DFT results

Hf3Ni4As4 (Pm)
functional: r²SCAN
magnetic moment: 0.0 μ_B/atom

F6GaMo (R-3)
functional: r2SCAN+U
remark: the magnetic order is undecided
magnetic moment: 0.4 μ_B/atom